## GeSn6C in P3m1
BEEF-vdW results
density of states within about 0.2 eV of the Fermi level: 0.359 states/eV per atom

## ordered Zr0.5Ti0.5SiO4 in C222, #21
PET-MAD-S 1.6 (machine-learned potential) results
mean lattice thermal conductivity at 300 K: 3.465 W/(m K)
mean lattice thermal conductivity at 300 K with a single isotope of each element: 3.471 W/(m K)

## CN2NbTa2 in Imm2, #44
r2SCAN+SOC results
energy of formation: -1.02 eV per atom

## CGe in C2/m, #12
HSE06 results
computed band gap: 0.66 eV